Simulation summary

Q: What does LDA (VWN) give for TiVSn2S8 [P-3m1]?
A: The density of electronic states g(E) within roughly 0.4 eV on either side of the Fermi level is 0.333 states/eV per atom, the spin polarization near EF is 53.64 % and the largest atomic spin magnetic moment is 1.090 Bohr magnetons.

Task: estimate the r²SCAN result for MnFe8Pt3Pd4 [P4mm].
Answer: density of electronic states g(E) within roughly 0.4 eV on either side of the Fermi level 0.610 states/eV per atom, spin polarization near EF -55.47 %, Voigt–Reuss–Hill shear modulus 77.53 GPa, Hill Young's modulus EH 203.7 GPa, C11 333.5 GPa and C12 77.26 GPa

Q: What does OFR2 give for CrZr2NbN4 [I-4m2] (spins alternating (001) planes)?
A: The density of electronic states g(E) within roughly 0.4 eV on either side of the Fermi level is 0.366 states/eV per atom and the largest atomic spin magnetic moment is 2.825 Bohr magnetons.

Task: estimate the WC result for HfTi3Se8 [C2/m] (at 2 GPa).
Answer: density of electronic states g(E) within roughly 0.4 eV on either side of the Fermi level 0.290 states/eV per atom